Calculations on C substituting for N (site 5 of 7) in Hf<sub>3</sub>Zr<sub>3</sub>TiN<sub>7</sub> (I4mm, No. 107) (7.14% C substitution) with DFT-HSE06 yield an average DOS within approximately ±0.4 eV of the Fermi level of 0.276 states/eV per atom.